DFT results

formula, symmetry, functional, electronic permittivity by r2SCAN
Cs₃P₇, R3c, DFT (r2SCAN), 4.04